crystal, method, remark, result
In0.375Al0.625As/In0.5Ga0.5As0.375P0.625 on InP(001), HSE06 + SOC, -, conduction band discontinuity ΔE_c (positive if higher in In0.5Ga0.5As0.375P0.625) -0.379 eV; valence band discontinuity ΔE_v (positive if higher in In0.375Al0.625As) -0.131 eV; computed band gap of In0.375Al0.625As 1.611 eV; computed band gap of In0.5Ga0.5As0.375P0.625 1.100 eV
germanium/Ga0.25Al0.75As heterojunction on GaAs0.5P0.5(110), HSE06 + SOC, this method failed a lab check: barrier for electrons, conduction band discontinuity ΔE_c (positive if higher in Ga0.25Al0.75As) 0.000 eV